DFT results

Formula  System  Method  Remark  Isotropic ⁶⁹Ga hyperfine coupling a [MHz]  Axial ⁶⁹Ga hyperfine coupling b (A∥ = a + 2b) [MHz]
gallium nitride (GaN)  Fe_Ga-Be_i associate, charge +1, spin 2, about Cs symmetry, nucleus: Ga with 4 N at 1.92 to 1.96 Å, 3.23 Å from the atom with the most spin  hybrid DFT (HSE06)  the isotropic part lacks core polarization  12.4  1.10